rVV10 run on triclinic C12H4F4I2O2 (No. 2) finished: B_0 = 13 GPa
r2SCAN+D3(BJ) run on C13H6F4O4Se (P212121) finished: B_0 = 12 GPa
r2SCAN run on monoclinic Ag4CuAl3 (No. 10) finished: B_0 = 110 GPa
SevenNet-0 (machine-learned potential) run on cubic MoNi7 (No. 225) finished: B_0 = 210 GPa
r2SCAN run on tetragonal NbMoTi6 (No. 123) (remark: doubtful: the cell is unstable against strain in DFT) finished: B_0 = 136 GPa
PET-OMat-S (machine-learned potential) run on monoclinic Fe2Li6CuAg (No. 8) finished: B_0 = 33 GPa
PET-MAD-S 1.6 (machine-learned potential) run on rhombohedral Hf2Ti2NbN5 (No. 166) finished: B_0 = 232 GPa
r2SCAN run on hexagonal Rh2B3 (No. 194) finished: B_0 = 270 GPa
N12 run on tetragonal Na2AlH5 (No. 123) finished: B_0 = 25 GPa
MEAM (force field) run on tetragonal MnCo3 (No. 123) finished: B_0 = 187 GPa
PET-MAD-S 1.6 (machine-learned potential) run on rhombohedral Mg2Zn3SSe4 (No. 160) finished: B_0 = 56 GPa
GFN1-xTB (tight binding) run on monoclinic PbGeSi4N8 (No. 6) finished: B_0 = 137 GPa
PBEsol run on tetragonal AgZn2AlTe4 (No. 121) finished: B_0 = 50 GPa
PET-MAD-S 1.6 (machine-learned potential) run on orthorhombic AuSbTe2 (No. 65) finished: B_0 = 62 GPa
PET-OMat-S (machine-learned potential) run on monoclinic SrMnNiGa2 (No. 5) finished: B_0 = 47 GPa
PET-MAD-S 1.6 (machine-learned potential) run on rhombohedral HgCd6Se5Te2 (No. 160) finished: B_0 = 44 GPa